DFT results

When an interstitial hydrogen atom in cubic InP (F-43m, no. 216) (charge +1, C3v symmetry, local vibrational mode: the 2nd highest of 4 found about its light atoms, a bend or wag of H across its bond to P, 2-fold degenerate) is calculated with DFT-r2SCAN (remark: further local modes may be missing), the KE(defect H)/KE(mode) is 0.73 and the mode KE fraction on one P (1.42 Å from defect H) is 0.20. We ran LC-ωPBE-D3(BJ)/SMD//B3LYP-D4 with no outer waters and a literature proton hydration energy on the aqueous equilibrium [LaCl(H2O)7]²⁺ + H2O ⇌ [LaCl(OH)(H2O)7]⁺ + H⁺ (remark: the same calculation in ωB97M-V/SMD missed its lab check; the method's mean absolute error on like measurements is 4.1 log units) and found that its pK_a at 25 °C is 16.2. We ran LAK on r²SCAN geometries on an In atom (bonded to 5 O; to 6 O without the defect; 2.58 Å from the defect) at an O vacancy holding one H (charge -1; as H on metal; the missing O was bonded to 3 In and 1 Ga; nearest metals Ga at 1.9 Å, In at 2.6 Å, In at 2.7 Å, In at 3.1 Å and Ga at 3.2 Å) in low-density amorphous structure of InGaZnO<sub>4</sub> at 5.53 grams per cubic centimetre (remark: such values missed their lab check, which had only other elements; a learned potential made the glass; metals trap two of the electrons, and in HSE06 such forms are almost never as stable as charge +1; includes a lasting rearrangement of the glass) and found that its ¹¹⁵In quadrupole coupling C_Q (eQV_zz/h) is 237 MHz. When an unsaturated Si bond with three Si back-bonds near the SiO<sub>2</sub>/Si<sub>0.75</sub>Ge<sub>0.25</sub>(001) interface, Si<sub>0.75</sub>Ge<sub>0.25</sub> being strained to Si (0.8 Å into the Si0.75Ge0.25 from interface 2, total charge 0, reaction: Si-H → bare Si + H in a nearby bond) is calculated with RPBE (remark: one path at one site in one model; the same calculation in HSE06 missed its lab check), the E<sub>TS</sub> − E<sub>IS</sub> is 2.19 eV. When the reaction of adsorbed H<sub>2</sub> with adsorbed O to give adsorbed OH and adsorbed H on Ru(0001) pre-covered with 11.8 O atoms per nm² (lateral cell area: 1.02 nm²) is calculated with optB88-vdW//rev-vdW-DF2 (remark: the same calculation in rev-vdW-DF2 missed its lab check on clean surfaces' barriers), the reverse barrier height, E<sub>b</sub>,rev, from products at infinite separation on the surface is 1.50 eV. We ran optB88-vdW//rev-vdW-DF2 on the reaction Ir(EtCp)(cod)* → Ir(EtCp)* + cod* on Ir(211) (cod: 1,5-cyclooctadiene) (remark: this method puts whole depositions too far uphill) and found that its energy change of the surface reaction, each species adsorbed on its own is -1.65 eV. We ran RPBE + transition-state theory with a kT/h prefactor on near-interface regular Hf–O bond, a-HfO<sub>2</sub> on a-In<sub>3</sub>GaZn<sub>2</sub>O<sub>8</sub> (1.7 Å into the amorphous HfO2 from interface 1, total charge 0, reaction: among the atoms of Hf-O + H2, a step that breaks Zn-O and H-H and forms In-H, Zn-O and O-H) (remark: one path at one site in one model; a more direct path may be much lower; not checked against measurements) and found that its decadic logarithm of the forward rate constant in 1/s, corrected for zero-point energy, at 125 °C is 8.2, its decadic logarithm of the forward rate constant in 1/s, corrected for zero-point energy, at 400 °C is 10.3, its log10 of the reverse-reaction rate per second with zero-point vibrational energy correction, 125 °C is 9.4 and its log10 of the reverse-reaction rate per second with zero-point vibrational energy correction, 400 °C is 11.1. When the reaction Ti(C6H6)* → Ti(cyclo[CCHCHCHCHCH])* + H* on Si-terminated C49-TiSi2(021) (axes a < c < b) is calculated with r²SCAN+rVV10//rev-vdW-DF2 (remark: the same calculation in rev-vdW-DF2 missed its lab check), the transition-state energy relative to the adsorbed reactant is 2.10 eV. We ran HSE06-D3(BJ)//r²SCAN+rVV10 on the reaction Ga(OH)2* + F* + H2O(g) → Ga(OH)3* + HF(g) at a top Ga atom (originally bonded to 3 F and 2 O) on β-Ga<sub>2</sub>O<sub>3</sub>(010) slab with a fluorinated surface holding 11.6 F per nm² (A = 1.37 nm² per surface cell) (remark: not checked against measurements; a state may be metastable; the surface is metastable, as it has a lower form) and found that its ΔE<sub>rxn</sub> for the ligand-uptake step is 0.10 eV. We ran ωB97M-V//ωB97X-D3(BJ) on the gas-phase reaction SiCl3(CH2CH2CH3) + Si(NH2)3 → SiCl2(CH2CH2CH3) + SiCl(NH2)3 (second reactant: a molecular model of a K centre, which is a threefold Si with an unpaired electron; surface modeled: silicon nitride) (remark: not checked against measurements) and found that its Δ‡H at 298 K (doublet PES, referenced to separated reactants) is 34.4 kJ/mol. We ran r²SCAN + transition-state theory with r²SCAN vibrations on tetragonal Os<sub>2</sub>Al<sub>3</sub> (I4/mmm, no. 139) (Al-rich by 0.2 at.%) (remark: this method missed its lab check on diffusion in compounds; uses lower magnetic states in which it wasn't relaxed; a lower path may exist) and found that its in-plane (basal) diffusion activation energy Q of Os at 300 °C (net atomic transport, not tracer) is 3.03 eV, its log10[D_Os (cm² s⁻¹)] for net mass transport, not tracer diffusion, at 100 °C, ⊥ c is -47.0, its log10[D_Os (cm² s⁻¹)] for net mass transport, not tracer diffusion, at 300 °C, ⊥ c is -32.8, its log10[D_Os (cm² s⁻¹)] for net mass transport, not tracer diffusion, at 400 °C, ⊥ c is -28.8, its pre-exponential factor of the net-transport (non-tracer) diffusion coefficient of Os in the basal plane is 7e-07 cm²/s and its activation volume for net-transport (non-tracer) diffusion of Os in the basal plane is 0.75 atomic volumes. We ran r²SCAN+rVV10 on tetragonal P42/nmc Hf<sub>0.5</sub>Zr<sub>0.5</sub>O<sub>2</sub> with Sr substituting 6.25% of the cation sites and charge-compensating vacancies on 3.12% of the O sites (on a (111) polar-phase template at 0% epitaxial strain, in its own energetically favored orientation, one Hf<sub>15</sub>Zr<sub>15</sub>Sr<sub>2</sub>O<sub>62</sub> quasirandom configuration) (remark: the tetragonal cell is distorted, and is tetragonal only on average) and found that its volume per cation site is 33.93 Å³ and its mean in-plane stress (tensile positive) is 1.3 GPa. When an O atom (bonded to 1 In, 1 Ga and 2 Zn; 2.57 Å from the defect) at an O vacancy holding two H (charge +2; as one H on metal and a hydroxyl; the missing O was bonded to 1 In and 3 Zn; nearest metals Zn at 2.0 Å, Zn at 2.0 Å, In at 2.1 Å, Zn at 2.4 Å and Zn at 3.6 Å) in In-Ga-Zn oxide (amorphous, 1:1:2 metal atomic ratio) is calculated with DFT-r2SCAN (remark: such values missed their lab check; a learned potential made the glass), the oxygen-17 quadrupolar coupling C_Q is 3.51 MHz and the electric-field-gradient (EFG) asymmetry η is 0.38. We ran transition-state theory on HSE06-D3(BJ)//r²SCAN+rVV10 on the reaction Si-H* + Si2H6 → Si-SiH3* + SiH4 on (110)-oriented silicon terminated with one hydrogen per topmost surface atom (supercell area 1.25 nm², p<sub>gas</sub> = 10 Pa) (remark: r2SCAN+rVV10 missed its lab check on sticking probabilities) and found that its activation energy of the reaction from the adsorbed state, from the local Arrhenius slope at 250 °C is 2.26 eV, its log k (base 10, k in s⁻¹) for the surface reaction from the adsorbed state at 250 °C is -10.4, its common logarithm of the rate coefficient for the reverse process (per second) at 250 °C is -13.2 and its decadic logarithm of the reaction probability per incident molecule at 250 °C is -23.0. When a phosphorus-on-oxygen substitution in α-quartz SiO<sub>2</sub> (net spin moment: 1 μB for charge +2, 2 μB for charge +1, metastable defect configuration for charge +2) is calculated with DFT-HSE06 (remark: it has rearranged away from the named sites; the spin is unsure; a lower electronic state was found; such values missed their lab check), the E<sub>rel</sub> (q = +2, from the q = +1 geometry) is 2.30 eV and the E<sub>rel</sub> (q = +1, from the q = +2 geometry) is 2.85 eV. We ran scalar-relativistic CCSD(T) on the S–Fe pair (neutral atoms, isolated) (lowest state found, E(AB) − E(A) − E(B)) (remark: not checked against measurements) and found that its pair interaction energy at an interatomic distance of 0.5 Å is 823.0 eV, its pair interaction energy at an interatomic distance of 0.6 Å is 477.5 eV, its pair interaction energy at an interatomic distance of 0.7 Å is 279.5 eV, its pair interaction energy at an interatomic distance of 0.8 Å is 158.8 eV, its pair interaction energy at an interatomic distance of 0.9 Å is 92.86 eV and its pair interaction energy at an interatomic distance of 1 Å is 56.73 eV. When the gas-phase dissociation WO(OH)2 → W(OH)2 + O is calculated with ωB97M-V//ωB97X-D3(BJ) (remark: not checked against measurements; a ground state's spin is unsure), the energy required to break the bond at T = 0 K is 7.36 eV. We ran DFT-r2SCAN on an In atom (bonded to 5 O; 2.84 Å from the defect) at interstitial H (charge -1; as a hydroxyl; nearest metals Zn at 2.5 Å, Zn at 2.6 Å, Ga at 2.7 Å, In at 2.8 Å and Ga at 3.0 Å) in In-Ga-Zn oxide (amorphous, 2:1:1 metal atomic ratio) (remark: not checked against measurements; a learned potential made the glass; the structure isn't a minimum in HSE06; metals trap two of the electrons, and in HSE06 such forms are almost never as stable as charge +1; includes a lasting rearrangement of the glass; without the cell's charged background, about 0.2 eV higher per unit of positive charge; with the core hole its sign may differ) and found that its initial-state indium 1s core-electron binding energy minus its mean value in the film without defects is 0.08 eV and its initial-state ΔBE(In 1s) vs. the same atom without the defect is 0.21 eV. We ran rev-vdW-DF2 on adsorbed H<sub>2</sub>O on clean RuO<sub>2</sub>(110) (associative (non-dissociative) adsorption at 0.85 nm⁻²) and found that its shortest O(adsorbate)-Ru(surface) bond length is 2.16 Å. When interstitial chlorine in amorphous indium zinc oxide (In:Zn = 1:2) (site with chloride when q = -1, Cl–Zn bond lengths 2.26 and 2.58 Å, n-type limit with E<sub>F</sub> at the CBM, vs. 1/2 Cl<sub>2</sub>) is calculated with HSE06 (relaxed in HSE06) (remark: a learned potential made the glass; not checked against measurements; one site in one model; includes a lasting rearrangement of the glass), the formation energy at charge -1 is -0.71 eV. When the reaction SiF2I* → SiF2* + I* on Si-terminated NiSi2(111) is calculated with optB88-vdW//rev-vdW-DF2 (remark: not checked against measurements), the energy change of the surface reaction, each species adsorbed on its own is 0.04 eV. We ran DFT-PBEsol on rutile-type TiO<sub>2</sub> with 2 V on the Ti sublattice and 2 N on the O sublattice per 8-formula-unit cell (lowest-energy configuration in the search, zero-stress geometry, symmetry P1, a ≤ b along the parent rutile axes) (remark: not checked against measurements; the cell is polar, so this may be a frozen ferroelectric's response; undoped rutile TiO2 comes out much too soft; includes local shifts around the defects) and found that its ionic polarisation using formal charges is 40.1 μC/cm². We ran rev-vdW-DF2//r²SCAN+rVV10 on the reaction O-H* + Hf(NMe2)4 → O-Hf(NMe2)3* + HNMe2 (Hf(NMe2)4 = tetrakis(dimethylamido)hafnium) on amorphous HfO<sub>2</sub> surface with an OH density of 6.7 nm⁻² (slab cell with a surface area of 1.19 nm²) (remark: r2SCAN+rVV10 missed its lab check on barriers; a lower path may exist; one patch of a glass that a learned potential made) and found that its TS energy relative to separated reactants is -1.67 eV. When SiCl adsorbed on the Si-terminated NbSi<sub>2</sub>(10-12) surface is calculated with r²SCAN+rVV10//rev-vdW-DF2 (remark: the same calculation in rev-vdW-DF2 missed its lab check), the formation energy w.r.t. SiH<sub>4</sub>(g) + HCl(g) + H<sub>2</sub>(g) is -1.68 eV. When an interstitial aluminum atom in zinc-blende BP (F-43m, no. 216) is calculated with r²SCAN with HSE06 band edges (remark: a lower state may be missing; an unsure finite-size correction; a charge may not be stable), the charge-state transition level (2+/+) referenced to the VBM is 1.57 eV and the charge-state transition level (2+/+) under the CBM is 0.39 eV. We ran DFT-r2SCAN on an O atom (bonded to 2 In and 2 Zn; 2.95 Å from the defect) at an O vacancy (charge +2; the missing O was bonded to 1 In and 3 Zn; nearest metals Zn at 2.0 Å, Zn at 2.3 Å, In at 2.4 Å, Zn at 2.6 Å and Zn at 3.3 Å) in In-Ga-Zn oxide (amorphous, 1:1:4 metal atomic ratio) (remark: not checked against measurements; a learned potential made the glass; without the cell's charged background, about 0.2 eV higher per unit of positive charge; with the core hole its sign may differ) and found that its initial-state oxygen 1s core-electron binding energy minus its mean value in the film without defects is 0.16 eV and its initial-state ΔBE(O 1s) vs. the same atom without the defect is 0.37 eV. We ran DFT-r2SCAN on a freestanding [100]-oriented nanowire, 0.45 nm in diameter, of cubic Cu (Fm-3m, no. 225) (5 atoms/cell) and found that its Fermi-level DOS per atom is 0.242 states/(eV atom). We ran r²SCAN+rVV10 on a ferroelectric o-phase (Pca21) HfO<sub>2</sub> (001) layer between two grounded W (110) contacts (6 cation planes thick, bcc W strained to fit the film, abrupt single-domain model, polarization counted from cubic fluorite, at the interface that the polarization points toward) (remark: not checked against measurements) and found that its areal density of O(film)–W(electrode) contacts is 8.9 per nm², its length of the shortest contact between oxygen in the film and tungsten in the electrode is 2.02 Å, its average O(film)–W(electrode) contact distance is 2.11 Å, its areal density of Hf(film)–W(electrode) contacts is 30.6 per nm², its length of the shortest contact between hafnium in the film and tungsten in the electrode is 2.81 Å and its average Hf(film)–W(electrode) contact distance is 3.27 Å. When polar orthorhombic ZrO<sub>2</sub> (space group 29) with a cation-site Ti fraction of 18.8% (fully relaxed, single Zr<sub>26</sub>Ti<sub>6</sub>O<sub>64</sub> SQS) is calculated with DFT-PBEsol (remark: not checked against measurements), the lattice parameter a is 5.238 Å, the lattice constant b is 4.987 Å and the c lattice parameter is 5.027 Å. We ran ωB97M-V/C-PCM//B3LYP-D4 on F⁻-induced Ge-Ge bond breaking in Ge(GeH<sub>3</sub>)<sub>3</sub>-GeH<sub>3</sub> (a germanium cluster model) in water (direct mechanism with no adduct intermediate, 3 additional explicit waters, etchant concentration 1 mol/L) (remark: this method missed its lab check; in ωB97M-V/SMD it lies below a neighboring minimum, so is no barrier from that side) and found that its free energy ΔG at 25 °C of the first activated complex, in which Ge-F forms as Ge-Ge breaks, taking the separated reactants as zero is 139.6 kJ/mol. We ran B2GP-PLYP-D3(BJ)//ωB97X-D3(BJ) on the gas-phase dissociative ionization e⁻ + GaCl(NEt2) → Ga(NEt2)⁺ + Cl + 2 e⁻ (remark: not checked against measurements) and found that its thermodynamic energy threshold E<sub>thr</sub> at 0 K is 9.73 eV. When an In atom (bonded to 6 O; 2.56 Å from the defect) at interstitial H (charge -1; as a hydroxyl; nearest metals In at 2.4 Å, In at 2.6 Å, In at 2.6 Å, In at 2.9 Å and In at 3.0 Å) in a-In-Zn-O (cation ratio In:Zn = 5:1) is calculated with LAK on r²SCAN geometries (remark: such values missed their lab check, which had only other elements; a learned potential made the glass; it may ionize in a larger cell; metals trap two of the electrons, and in HSE06 such forms are almost never as stable as charge +1; includes a lasting rearrangement of the glass; the sign means little, as η is near 1), the ¹¹⁵In quadrupole coupling C_Q (eQV_zz/h) is 171 MHz.